According to PBEsol, InGaAl5P7 (R3m) has a mean atomic volume of 21 Å3/atom.
At the PBEsol level, Ga2Al2BP5 (R3m) (on the lattice of Ga2Al2BAs5) shows a harmonic mean of the directional hole effective masses of 0.200 m_0.
At the PET-MAD-S 1.6 (machine-learned potential) level, Nb3PbC (Cmcm) (remark: without LO-TO splitting) shows a top zone-centre optical mode of 938 cm-1.
At the PBEsol level, InGa3Al4N8 (P3m1) (+2.25% uniaxial strain along [0001]) shows a mean atomic volume of 12 Å3/atom.
At the PET-OMat-S (machine-learned potential) level, Fe₇InN₂ (#225) ((001) biaxial strain, ε = -0.75%) shows a mean atomic volume of 11 Å3/atom.
At the PBEsol level, MnCu₄Al₅ (#123) ((100) in-plane biaxial strain of -2.25%, no out-of-plane cell relaxation) (remark: doubtful) shows an average DOS within approximately ±0.2 eV of the Fermi level of 0.340 states/eV per atom and a strain energy of 13.36 meV atom⁻¹.
At the r2SCAN level, Al6MoO12 (R-3) shows a formation energy per atom of -2.9 eV/atom.
At the TASK level, LaY₃Ge₂Mo₂O₁₆ (#5) ((010) biaxial strain, ε = +3%) shows a computed smallest direct gap of 2.901 eV.